| Compound | Space group | Method | Remark | Result |
|---|---|---|---|---|
| FeV2O10P2 | No. 14 | r²SCAN+U | - | bulk modulus 101 GPa |
| SrGe2O5 | P-1 | r2SCAN | - | shear modulus G 58.3 GPa; elastic modulus (E) 151 GPa; ν 0.29; mass per unit volume 5.43 g/cm^3; inverse volume compressibility 108 GPa; universal anisotropy factor A_U 2.7 |
| Mo8Fe6Co2Sr16O45 | No. 1 | r²SCAN+U | - | formation enthalpy -2.47 eV per atom |
| Au5CaBaSi2 | No. 123 | r2SCAN | - | L* (CIELAB colour) 76; a* value 5; yellowness (b*) 8; C*_ab 9 |
| ZnIrTi | No. 63 | r2SCAN | - | magnitude of C_Q(Zn) 30.5 MHz; highest NQR transition frequency for Zn 9.11 MHz |
| molybdenum tetrabromide | No. 36 | r²SCAN+U+rVV10 | - | Bader volume averaged over Mo sites 14.1 Å^3; Bader volume averaged over Br sites 32.8 Å^3 |
| Y4GeN3 | No. 194 | r2SCAN | metallic, and in good metals electrons carry most of the heat | Pugh's ratio B/G 1.46; compressional wave velocity 6.64 km/s; v_t 3.97 km/s; average elastic wave velocity v_m 4.39 km/s; Debye temperature 510 K; theoretical minimum κ_L 1.2 W/mK |
| TiICl2 | No. 2 | HSE06 | - | theoretical band gap E_g 2.43 eV |